Computed values

formula & space group & functional & result \\
\hline
InAlSc$_{3}$N$_{5}$ & Imm2 & DFT-PBEsol & average distance between Al and its 6 nearest neighbours 2.148 Å \\
Ga$_{2}$AlLi$_{3}$O$_{6}$ & C2/m & DFT-PBE & average distance between Al and its 6 nearest neighbours 1.946 Å; average distance between Ga and its 6 nearest neighbours 2.017 Å \\
InAlSc$_{2}$O$_{6}$ & Cm & DFT-PBE & average distance between Al and its 6 nearest neighbours 2.042 Å; average distance between In and its 6 nearest neighbours 2.186 Å \\
AlSc$_{2}$YN$_{4}$ & P1 & DFT-PBEsol & average distance between Al and its 6 nearest neighbours 2.218 Å \\
Ga$_{3}$AlSc$_{6}$N$_{10}$ & Amm2 & DFT-r2SCAN & average distance between Al and its 6 nearest neighbours 2.158 Å \\
GaAlSc$_{3}$N$_{5}$ & Cmcm & DFT-r2SCAN & average distance between Al and its 6 nearest neighbours 2.151 Å \\
W$_{2}$AlCuO$_{8}$ & C2/c & DFT-PBEsol & average distance between Al and its 6 nearest neighbours 1.912 Å \\
Sc3Al2GaN6 & C2/m & DFT-PBEsol & average distance between Al and its 6 nearest neighbours 2.141 Å; average distance between Ga and its 6 nearest neighbours 2.199 Å \\
Al$_{3}$InSc$_{4}$N$_{8}$ & P2/m & DFT-PBEsol & average distance between Al and its 6 nearest neighbours 2.139 Å \\
Hf4AgZnAl6 & C2/m & DFT-PBEsol & average distance between Al and its 6 nearest neighbours 2.624 Å \\